Compound, Space group, Theory, Energy separation of the spin-split valence bands [meV], Valence-band spin-splitting constant [eV Å], Magnitude of the conduction-band spin splitting [meV], Linear spin-splitting coefficient of the conduction band [eV Å]
MgH4C4O6, C2/c, r2SCAN + SOC, 0.00, 0.00, 0.00, 0.00